Calculated properties

| Formula | Space group | System | Functional | Remark | Result |
|---|---|---|---|---|---|
| monoclinic ZrO2 | P21/c | C on O's site next to F on O's site, charge 0, spin 1/2, on the O site with 4 Zr at a mean 2.21 Å and the O site with 3 Zr at a mean 2.09 Å, about C1 symmetry, nucleus: C with 4 Zr at 2.20 to 2.27 Å, part of the defect and with the most spin | r²SCAN on HSE06 geometries | this charge is never the stable one; in a test radical the isotropic part was over 25% off the all-electron value | A_iso(¹³C) 70.4 MHz; ¹³C anisotropic hyperfine parameter b (A∥ = a + 2b) 58.7 MHz |
| 4H-SiC | No. 186 | iridium interstitial, 4H polytype, charge 0, spin 1/2, about C1 symmetry, nucleus: C with 4 Si at 1.82 to 2.06 Å and 1 Ir at 2.15 Å, 3.36 Å from the atom with the most spin | DFT-HSE06 | - | A_iso(¹³C) 1.24 MHz; ¹³C anisotropic hyperfine parameter b (A∥ = a + 2b) 6.35 MHz; net spin within the atom's Voronoi cell 0.062 electrons; s-orbital spin population in the atom's PAW sphere 0.001 electrons; atomic p spin population ρp (PAW sphere) 0.030 electrons |
| C | No. 227 | hafnium on a lattice site, charge -1, spin 1/2, about D2d symmetry, nucleus: C with 4 C at 1.54 Å, 5.28 Å from the atom with the most spin, mean of 8 alike | DFT-HSE06 | - | A_iso(¹³C) 3.72 MHz; ¹³C anisotropic hyperfine parameter b (A∥ = a + 2b) 0.08 MHz; net spin within the atom's Voronoi cell 0.002 electrons |
| hexagonal BN | - | vacancy-carbon pair (V_B–C_N), at the measured lattice, charge -1, spin 1/2, about C1 symmetry, nucleus: C with 2 B at 1.56 to 1.69 Å and 1 N at 1.59 Å, part of the defect and with the most spin | PBEsol on HSE06 geometries | a lower, rearranged state exists | A_iso(¹³C) 47.0 MHz; ¹³C anisotropic hyperfine parameter b (A∥ = a + 2b) 49.5 MHz; net spin within the atom's Voronoi cell 0.526 electrons |
| HfZrO₄ | No. 7 | yttrium-carbon pair (Y_Zr–C_O), polar orthorhombic phase, Hf and Zr in alternate (001) planes, charge 0, spin 1/2, on the O site with 2 Hf and 1 Zr at a mean 2.11 Å, about C1 symmetry, nucleus: C with 1 O at 1.42 Å, 2 Hf at 2.17 to 2.21 Å, 1 Y at 2.52 Å and 1 Zr at 2.73 Å, part of the defect and with the most spin | r²SCAN on HSE06 geometries | this charge is never the stable one; in a test radical the isotropic part was over 25% off the all-electron value | A_iso(¹³C) 103 MHz; ¹³C anisotropic hyperfine parameter b (A∥ = a + 2b) 62.2 MHz |
| monoclinic HfO2 | P21/c | C on O's site next to Mg on Hf's site, charge 0, spin 1, on the O site with 3 Hf at a mean 2.08 Å, about C1 symmetry, nucleus: C with 1 O at 1.33 Å, 3 Hf at 2.34 to 2.74 Å and 1 Mg at 2.36 Å, part of the defect and with the most spin | PBEsol on HSE06 geometries | the ground state is unsure | A_iso(¹³C) 43.4 MHz; ¹³C anisotropic hyperfine parameter b (A∥ = a + 2b) -28.2 MHz; net spin within the atom's Voronoi cell 1.134 electrons |
| alpha-Al2O3 | R-3c | C on Al's site next to Ga on Al's site, charge +3, spin 1, about C1 symmetry, nucleus: C with 3 O at 1.29 to 1.30 Å, part of the defect, 2.85 Å from the atom with the most spin | DD-PBE0 on HSE06 geometries | - | A_iso(¹³C) -0.07 MHz; ¹³C anisotropic hyperfine parameter b (A∥ = a + 2b) 0.56 MHz; net spin within the atom's Voronoi cell 0.001 electrons |
| w-AlN | - | zirconium-carbon pair (Zr_Al–C_N), charge +1, spin 1/2, about C3v symmetry, nucleus: C with 3 Al at 1.97 Å and 1 Zr at 2.10 Å, part of the defect and with the most spin | DD-PBE0 on HSE06 geometries | - | A_iso(¹³C) 48.2 MHz; ¹³C anisotropic hyperfine parameter b (A∥ = a + 2b) 59.4 MHz; net spin within the atom's Voronoi cell 0.653 electrons |